Calculated properties

| crystal | space group | method | states at Fermi level with spin-orbit coupling [per eV per atom] |
|---|---|---|---|
| Ga2Ir2Sr3 | No. 57 | r2SCAN | 0.41 |
| Ti3WMo2B4 | Amm2 | r2SCAN | 0.34 |